At the DD-PBE0 on HSE06 geometries level, C on O's site next to Mg on Al's site in α-Al2O3 in R-3c (charge 0, spin 1/2, about C1 symmetry, nucleus: Al with 5 O at 1.79 to 2.06 Å and 1 C at 2.00 Å, 2.0 Å from the atom with the most spin) (remark: the sign means little, as η is near 1) shows a quadrupole coupling constant CQ(²⁷Al) of -6.68 MHz.

At the DD-PBE0 on HSE06 geometries level, a Co dopant on an Al site (CoAl) in wurtzite AlN in P6_3mc (charge -2, spin 1, about C1 symmetry, nucleus: Al with 4 N at 1.81 to 1.92 Å, 3.02 Å from the atom with the most spin) shows a quadrupole coupling constant CQ(²⁷Al) of -7.51 MHz and an atomic spin population (Voronoi partitioning) of -0.008 electrons.